Calculated properties

Q³ α-cristobalite SiO2(101) surface (4.9 SiOH nm⁻²), band of the antisymmetric C-H stretch of CH3 bonded to C (6 modes per cell) at the reacting site after the step O-H* + Hf(OEt)4 → O-Hf(OEt)3* + EtOH, lateral cell size 1.6 nm² | r2SCAN+rVV10 (remark: not checked against measurements; the product may have lower forms) | out-of-plane IR intensity per cell: 53 km/mol